Relaxed structures from a DFT study of In on P's site at the P core of the 90° Shockley partial in InP (F-43m)

They can include metastable forms and reference structures, such as a clean host or a free molecule. Learned potentials proposed many of the starting structures, and made any amorphous part.

The defect in the dipole's cell (In289P287), relaxed in r2SCAN:
576
Lattice="20.4103 -20.5032 0.021 22.9027 20.5032 -0.0398 0 0 16.707" pbc="T T T"
P 16.282 -14.085 0.012
P 11.421 -10.652 0.027
In 30.717 -6.478 0.035
In 8.948 -6.361 0.019
P 8.846 -3.809 0.017
In 3.95 -2.977 0.012
In 1.097 0.427 0.009
In 8.178 0.397 0.033
P 36.877 2.945 0.008
In 17.376 3.895 -0.014
In 39.293 3.859 -0.017
P 17.44 6.438 0.003
P 24.597 6.429 -0.009
P 31.881 6.396 0.049
In 12.665 7.195 -0.016
In 19.828 7.281 -0.006
In 27.013 7.287 -0.001
In 34.31 7.271 0.002
P 12.668 9.73 0.018
P 19.835 9.833 0.013
P 27.047 9.846 0
In 15.043 10.614 0.046
In 22.228 10.698 -0.003
In 29.467 10.7 0.014
P 22.17 13.256 -0.001
P 29.434 13.259 -0.007
In 17.385 14.019 0.023
In 24.574 14.113 -0.012
P 24.436 16.668 -0.029
In 19.65 17.495 -0.001
P 30.858 -3.902 0.106
P 37.71 -3.932 0.054
P 3.52 -0.442 0.07
In 31.865 3.824 0.131
P 15.001 13.166 0.109
In 14.547 0.579 0.185
In 33.243 -3.105 0.408
P 33.95 -0.612 0.947
In 12.057 0.581 1.454
P 36.023 -0.622 1.778
P 12.757 -3.72 1.921
In 12.677 -6.296 2.026
P 27.244 -3.866 2.025
In 22.575 -2.973 2.014
In 15.286 -2.936 2.042
P 30.059 -0.476 1.983
P 22.956 -0.427 2.029
In 25.393 0.44 1.954
P 11.426 3.022 2.009
P 25.711 2.992 2.043
In 6.752 3.888 2.029
In 13.792 3.913 2.047
In 9.066 7.267 2.022
P 17.62 -17.504 2.102
In 20.033 -16.647 2.101
P 19.913 -14.094 2.093
P 27.081 -14.068 2.06
In 15.032 -13.26 2.102
In 22.321 -13.242 2.087
P 15.042 -10.682 2.093
P 22.291 -10.685 2.08
P 29.453 -10.693 2.069
In 31.866 -9.925 2.095
In 10.216 -9.751 2.12
In 17.471 -9.822 2.09
In 24.692 -9.824 2.077
P 31.857 -7.385 2.113
P 17.532 -7.256 2.088
P 24.732 -7.268 2.069
P 10.233 -7.168 2.105
In 19.96 -6.403 2.073
In 27.134 -6.428 2.069
P 5.208 -3.809 2.115
P 20.138 -3.843 2.061
In 29.624 -3.015 2.105
In 7.638 -2.915 2.143
P 15.912 -0.452 2.104
In 4.773 0.428 2.133
In 18.282 0.423 2.09
In 40.842 0.452 2.057
P 4.386 2.974 2.071
P 18.509 2.98 2.073
In 35.543 3.73 2.094
In 20.898 3.856 2.07
In 28.154 3.856 2.064
P 35.508 6.327 2.075
P 13.851 6.443 2.093
P 21.003 6.414 2.084
P 28.237 6.42 2.081
In 16.247 7.253 2.096
In 23.399 7.289 2.08
In 30.671 7.265 2.14
P 16.246 9.799 2.13
P 23.429 9.849 2.089
P 30.703 9.842 2.103
In 18.633 10.658 2.108
In 25.836 10.718 2.084
P 18.578 13.212 2.122
P 25.799 13.276 2.082
In 20.962 14.086 2.096
In 28.219 14.137 2.084
P 20.834 16.643 2.093
In 23.22 17.514 2.069
P 22.832 20.059 2.056
In 36.544 -3.134 2.161
In 34.232 -6.551 2.252
P 7.226 -0.379 2.251
P 33.03 2.9 2.258
P 34.214 -4.013 2.517
In 32.354 0.432 2.669
P 12.323 -0.427 3.847
In 37.082 0.43 4.026
In 28.822 0.452 4.006
P 13.867 -7.181 4.147
P 30.663 -4.079 4.128
P 23.683 -3.85 4.127
In 18.914 -2.969 4.14
In 26.08 -2.983 4.1
In 11.649 -2.889 4.083
P 26.445 -0.435 4.098
P 39.557 -0.439 4.074
In 21.795 0.435 4.149
P 14.935 2.947 4.113
P 22.088 2.987 4.149
P 7.873 3.097 4.138
In 39.284 3.841 4.143
In 10.266 3.925 4.105
In 24.501 3.862 4.133
P 10.257 6.467 4.112
P 21.222 -17.52 4.188
In 23.624 -16.663 4.185
P 16.275 -14.103 4.184
P 23.505 -14.11 4.176
In 25.901 -13.257 4.166
In 18.697 -13.248 4.179
P 11.422 -10.672 4.198
P 18.679 -10.688 4.173
P 25.855 -10.705 4.164
In 28.253 -9.881 4.16
In 13.838 -9.764 4.172
In 21.094 -9.834 4.168
P 21.145 -7.275 4.16
P 28.251 -7.337 4.162
In 30.664 -6.606 4.197
In 16.321 -6.368 4.172
In 23.549 -6.408 4.151
In 9.03 -6.228 4.196
P 16.445 -3.806 4.17
P 9.065 -3.625 4.199
In 3.924 -2.987 4.197
P 3.526 -0.446 4.179
P 19.368 -0.437 4.215
In 1.123 0.433 4.162
In 14.723 0.379 4.184
P 29.349 2.972 4.168
P 36.844 2.974 4.165
In 17.317 3.823 4.157
P 17.412 6.383 4.183
P 24.612 6.427 4.157
P 31.876 6.368 4.248
In 19.803 7.248 4.175
In 34.31 7.245 4.17
In 12.655 7.269 4.169
In 27.021 7.316 4.155
P 12.644 9.809 4.182
P 19.825 9.806 4.192
P 27.071 9.879 4.166
In 15.049 10.602 4.227
In 22.217 10.682 4.182
In 29.497 10.753 4.18
P 22.162 13.24 4.187
P 29.504 13.331 4.165
In 17.387 14.039 4.22
In 24.563 14.102 4.173
P 24.419 16.655 4.169
In 19.637 17.526 4.173
P 37.708 -3.907 4.269
In 31.843 3.79 4.337
P 15.024 13.142 4.297
In 8.354 0.579 4.378
In 32.925 -3.123 4.561
P 32.237 -0.623 5.134
In 10.843 0.574 5.643
P 30.148 -0.617 5.92
In 29.555 -3.121 6.147
In 24.677 -9.836 6.249
P 17.534 -7.259 6.248
P 24.704 -7.282 6.245
In 27.104 -6.451 6.246
In 19.957 -6.409 6.247
P 20.094 -3.853 6.228
P 27.168 -3.896 6.2
In 22.507 -2.975 6.209
P 36.099 -0.509 6.159
P 22.952 -0.438 6.236
In 40.802 0.429 6.168
In 25.353 0.471 6.213
P 11.433 3.02 6.166
P 18.491 2.969 6.248
P 25.687 3.018 6.232
In 13.828 3.826 6.212
In 20.895 3.835 6.239
In 28.109 3.913 6.207
P 13.846 6.379 6.224
P 28.222 6.463 6.248
In 9.066 7.263 6.213
In 23.402 7.269 6.249
In 28.21 14.113 6.249
P 22.832 20.073 6.205
P 17.591 -17.52 6.275
In 20.011 -16.664 6.273
P 19.898 -14.107 6.27
P 27.08 -14.074 6.268
In 22.308 -13.255 6.264
In 15.07 -13.221 6.272
P 15.053 -10.655 6.256
P 22.277 -10.697 6.259
P 29.448 -10.693 6.251
In 31.85 -9.889 6.289
In 10.22 -9.754 6.283
In 17.481 -9.817 6.259
P 31.832 -7.346 6.318
P 10.235 -7.17 6.28
In 12.678 -6.297 6.261
P 5.194 -3.84 6.272
P 12.752 -3.716 6.264
In 36.482 -3.06 6.331
In 7.609 -2.921 6.266
In 15.266 -2.922 6.289
P 6.984 -0.436 6.312
In 4.615 0.422 6.301
In 18.13 0.422 6.294
P 4.377 2.979 6.259
In 35.631 3.846 6.293
In 6.753 3.879 6.254
P 21.001 6.397 6.258
P 35.554 6.408 6.261
In 16.23 7.236 6.273
In 30.659 7.293 6.305
P 16.239 9.788 6.314
P 23.43 9.83 6.264
P 30.7 9.863 6.273
In 18.628 10.646 6.281
In 25.837 10.696 6.259
P 18.577 13.2 6.303
P 25.793 13.253 6.256
In 20.955 14.095 6.274
P 20.8 16.654 6.281
In 23.194 17.523 6.257
In 34.221 -6.539 6.395
P 15.671 -0.388 6.408
P 33.21 2.949 6.437
P 34.169 -3.995 6.565
In 33.822 0.468 6.838
P 10.57 -0.444 8.021
In 29.091 0.542 8.102
P 30.737 -3.851 8.243
P 26.637 -0.423 8.221
In 37.327 0.385 8.203
In 25.891 -13.212 8.34
P 25.87 -10.663 8.338
In 21.087 -9.83 8.347
In 28.276 -9.835 8.337
P 21.137 -7.27 8.342
P 28.294 -7.278 8.333
P 13.902 -7.226 8.326
In 16.345 -6.398 8.344
In 23.545 -6.407 8.336
P 16.499 -3.847 8.338
P 23.653 -3.844 8.3
In 18.946 -2.991 8.34
In 26.043 -2.953 8.261
In 11.275 -2.908 8.255
P 19.373 -0.457 8.333
P 39.716 -0.46 8.298
In 21.775 0.436 8.312
P 7.928 2.968 8.318
P 22.078 2.986 8.333
P 15.007 3.087 8.328
P 29.377 3.068 8.268
In 39.279 3.848 8.335
In 10.292 3.869 8.266
In 17.379 3.89 8.341
In 24.492 3.87 8.328
P 10.255 6.413 8.287
P 24.6 6.426 8.345
In 12.664 7.196 8.308
In 19.831 7.277 8.349
P 12.662 9.731 8.307
P 29.437 13.258 8.345
In 24.576 14.109 8.346
P 24.44 16.663 8.334
P 21.21 -17.524 8.363
In 23.609 -16.664 8.362
P 16.273 -14.095 8.365
P 23.505 -14.105 8.353
In 18.695 -13.243 8.36
P 11.42 -10.652 8.378
P 18.672 -10.682 8.353
In 13.849 -9.793 8.352
In 8.951 -6.361 8.371
In 30.683 -6.426 8.396
P 8.852 -3.809 8.369
In 3.952 -2.978 8.368
P 3.519 -0.443 8.421
In 1.094 0.425 8.365
In 8.18 0.395 8.384
P 36.864 2.927 8.363
P 17.443 6.434 8.358
P 31.882 6.396 8.392
In 27.014 7.286 8.352
In 34.31 7.271 8.35
P 19.838 9.829 8.369
P 27.049 9.845 8.353
In 15.031 10.622 8.4
In 22.231 10.693 8.353
In 29.47 10.698 8.367
P 22.173 13.251 8.358
In 17.36 14.025 8.383
In 19.57 17.485 8.375
P 37.605 -3.93 8.45
In 14.55 0.575 8.54
In 31.861 3.824 8.457
P 14.975 13.176 8.482
In 33.113 -3.098 8.713
P 33.895 -0.62 9.269
In 12.058 0.581 9.806
P 35.955 -0.65 10.131
In 29.53 -2.831 10.206
P 27.19 -3.84 10.322
P 12.76 -3.719 10.277
P 30.006 -0.33 10.274
In 25.397 0.448 10.316
P 19.907 -14.098 10.445
P 27.072 -14.086 10.411
In 22.315 -13.245 10.439
P 15.041 -10.679 10.447
P 22.284 -10.688 10.431
P 29.442 -10.729 10.41
In 31.868 -9.997 10.405
In 17.471 -9.822 10.445
In 24.685 -9.824 10.428
P 31.829 -7.479 10.418
P 17.529 -7.257 10.447
P 24.734 -7.266 10.419
In 19.957 -6.405 10.437
In 27.139 -6.413 10.417
In 12.678 -6.294 10.381
P 20.124 -3.845 10.441
In 22.555 -2.972 10.423
In 15.29 -2.935 10.403
P 22.959 -0.428 10.393
In 18.286 0.42 10.448
In 40.825 0.444 10.407
P 4.381 2.966 10.424
P 11.426 3.022 10.358
P 18.512 2.977 10.429
P 25.716 2.998 10.403
In 35.542 3.743 10.442
In 6.748 3.874 10.38
In 13.79 3.919 10.392
In 20.903 3.851 10.426
In 28.162 3.855 10.412
P 35.509 6.337 10.428
P 21.006 6.409 10.438
P 28.241 6.42 10.434
P 13.843 6.45 10.428
In 9.058 7.239 10.367
In 16.242 7.252 10.445
In 23.403 7.283 10.436
P 23.433 9.842 10.444
In 25.841 10.709 10.441
P 25.804 13.268 10.436
In 20.954 14.08 10.448
In 28.222 14.134 10.437
P 20.812 16.636 10.437
In 23.201 17.51 10.417
P 22.819 20.055 10.406
P 17.614 -17.509 10.451
In 20.027 -16.651 10.452
In 15.033 -13.257 10.455
In 10.217 -9.749 10.473
P 10.234 -7.166 10.458
P 5.214 -3.812 10.467
In 7.642 -2.916 10.495
P 15.914 -0.45 10.462
In 4.773 0.422 10.486
In 30.676 7.261 10.491
P 16.238 9.799 10.478
P 30.706 9.84 10.455
In 18.626 10.656 10.458
P 18.568 13.21 10.471
In 34.158 -6.551 10.615
In 36.335 -3.18 10.552
P 7.228 -0.381 10.603
P 33.028 2.936 10.598
P 33.91 -4.006 10.944
In 32.322 0.483 10.962
In 30.603 -4.24 12.163
P 12.321 -0.424 12.201
In 11.648 -2.887 12.437
P 39.537 -0.437 12.426
In 37.059 0.434 12.37
In 28.812 0.474 12.366
P 21.212 -17.529 12.539
In 23.614 -16.679 12.537
P 16.277 -14.1 12.537
P 23.485 -14.129 12.528
In 25.882 -13.296 12.518
In 18.699 -13.245 12.532
P 25.817 -10.752 12.513
P 18.685 -10.685 12.527
In 28.218 -9.97 12.503
In 13.841 -9.758 12.526
In 21.1 -9.83 12.522
P 28.208 -7.447 12.492
P 21.161 -7.27 12.517
P 13.869 -7.176 12.503
In 16.323 -6.364 12.53
In 23.569 -6.403 12.508
P 16.447 -3.803 12.534
P 23.75 -3.846 12.504
In 3.926 -2.991 12.544
In 18.917 -2.967 12.518
In 26.172 -2.993 12.473
P 3.524 -0.45 12.53
P 26.452 -0.435 12.46
In 1.119 0.426 12.51
In 14.72 0.388 12.537
In 21.802 0.437 12.512
P 14.928 2.958 12.466
P 22.093 2.989 12.508
P 29.357 2.988 12.53
P 36.84 2.98 12.513
P 7.871 3.091 12.491
In 17.313 3.824 12.508
In 39.283 3.842 12.492
In 10.265 3.918 12.458
In 24.508 3.862 12.494
P 17.407 6.384 12.533
P 24.617 6.426 12.516
P 10.254 6.457 12.464
In 19.8 7.246 12.525
In 12.655 7.253 12.518
In 27.03 7.301 12.519
In 34.313 7.256 12.523
P 12.637 9.789 12.525
P 19.822 9.803 12.54
P 27.076 9.867 12.524
In 22.216 10.677 12.532
In 29.499 10.748 12.534
P 22.163 13.235 12.533
P 29.506 13.327 12.519
In 24.564 14.097 12.521
P 24.421 16.651 12.506
In 19.592 17.524 12.497
P 11.424 -10.663 12.552
In 30.655 -6.856 12.582
In 9.03 -6.229 12.55
P 37.65 -3.914 12.591
P 9.065 -3.626 12.554
P 19.373 -0.435 12.575
P 31.881 6.376 12.604
In 15.036 10.599 12.572
P 15.006 13.143 12.632
In 17.373 14.03 12.567
In 8.354 0.574 12.732
In 31.854 3.798 12.699
In 32.848 -2.92 13.184
P 32.246 -0.41 13.51
In 10.842 0.574 13.999
P 30.192 -0.515 14.3
P 27.457 -3.908 14.491
P 36.109 -0.494 14.524
In 40.807 0.435 14.51
P 11.43 3.021 14.524
P 17.592 -17.516 14.624
In 20.013 -16.661 14.625
P 19.901 -14.102 14.624
P 27.074 -14.087 14.622
In 22.312 -13.25 14.619
In 15.084 -13.204 14.625
P 22.287 -10.69 14.614
P 29.446 -10.717 14.604
P 15.063 -10.642 14.61
In 10.219 -9.754 14.639
In 17.492 -9.807 14.613
In 24.689 -9.829 14.6
P 24.746 -7.269 14.595
P 10.233 -7.17 14.635
P 17.547 -7.25 14.602
In 27.165 -6.466 14.58
In 19.973 -6.401 14.602
In 12.677 -6.296 14.615
P 5.191 -3.841 14.623
P 20.137 -3.846 14.591
P 12.747 -3.714 14.619
In 22.565 -2.979 14.581
In 7.607 -2.922 14.619
In 15.257 -2.917 14.643
P 22.965 -0.435 14.597
In 18.126 0.429 14.647
In 25.366 0.468 14.576
P 4.372 2.973 14.612
P 18.487 2.975 14.6
P 25.695 3.013 14.595
In 13.823 3.834 14.57
In 20.891 3.841 14.591
In 6.75 3.868 14.608
In 28.126 3.886 14.59
In 35.657 3.883 14.647
P 13.837 6.388 14.59
P 20.999 6.402 14.61
P 28.23 6.442 14.616
P 35.567 6.436 14.615
In 9.062 7.242 14.569
In 16.225 7.236 14.623
In 23.4 7.271 14.602
P 23.428 9.832 14.616
P 30.7 9.86 14.63
In 18.625 10.642 14.628
In 25.837 10.694 14.611
P 18.581 13.195 14.641
P 25.793 13.252 14.607
In 20.957 14.094 14.616
In 28.209 14.112 14.601
P 20.806 16.654 14.588
In 23.199 17.522 14.588
P 22.834 20.072 14.555
In 31.871 -9.978 14.674
P 31.865 -7.454 14.709
In 34.218 -6.555 14.738
In 29.902 -3.055 14.657
In 36.529 -3.039 14.693
P 6.982 -0.437 14.667
In 4.613 0.417 14.653
In 30.662 7.29 14.665
P 16.234 9.787 14.658
P 15.667 -0.382 14.76
P 33.237 3.007 14.814
P 34.235 -4.002 14.959
In 33.87 0.546 15.257
P 10.568 -0.444 16.378
In 37.367 0.412 16.546
In 29.119 0.49 16.542
P 23.793 -3.837 16.64
In 26.235 -2.989 16.572
In 11.269 -2.908 16.61
P 39.747 -0.453 16.649
P 26.664 -0.434 16.578
In 10.291 3.872 16.625
P 21.21 -17.522 16.715
In 23.61 -16.662 16.715
P 23.508 -14.103 16.707
In 18.705 -13.234 16.715
In 25.893 -13.211 16.693
P 18.684 -10.673 16.708
P 25.876 -10.661 16.693
In 13.85 -9.792 16.706
In 21.101 -9.82 16.701
In 28.284 -9.84 16.688
P 21.162 -7.258 16.693
P 28.313 -7.282 16.696
P 13.903 -7.224 16.678
In 16.346 -6.396 16.694
In 23.576 -6.398 16.679
P 16.5 -3.844 16.685
In 18.947 -2.987 16.681
P 19.371 -0.452 16.683
In 21.771 0.445 16.659
P 7.928 2.97 16.675
P 22.074 2.993 16.684
P 29.391 3.023 16.662
P 15.004 3.09 16.683
In 24.488 3.873 16.681
P 10.255 6.418 16.652
